DFT results

We ran PBEsol+SOC on the (110) surface plane of CrMnRuSb (F-43m) (4.3 Å thick film) and found that its electronic density of states near the Fermi level (within about 0.2 eV) is 0.996 states/eV per atom, its maximum spin magnetic moment on a single atom is 3.667 Bohr magnetons and its largest single-atom μ_orb (magnitude) is 0.026 Bohr magnetons.

We ran HISS on V_Sn⁰ (site 4 of 7) in ordered Sn₀.₅Ge₀.₅ (R3m) (calculated in a cell of 42 atoms) and found that its electronic density of states near the Fermi level (within about 0.4 eV) is 0.155 states/eV per atom.